ωB97M-V/C-PCM//B3LYP-D4 predicts that the reaction of Br2 with Ge(OH)2(GeH3)2 in water to give GeH3Br and GeBr(OH)2(GeH3) (purely implicit solvation in pure water, undissociated molecules at 1 M) (remark: checked against only a few measurements) has a ΔrG(25 °C) of -246.0 kJ/mol.

ωB97M-V/SMD//B3LYP-D4 gives the aqueous reaction HF + Si(OH)2(OSiH3)(CH2NH2) → SiF(OH)2(CH2NH2) + SiH3(OH) (undissociated molecules at 1 mol/L in pure water, no explicit solvent) (remark: checked against only a few measurements; the continuum hydrates HF too weakly) a ΔrG(25 °C) of -30.9 kJ/mol and a reaction electronic energy of -24.1 kJ/mol.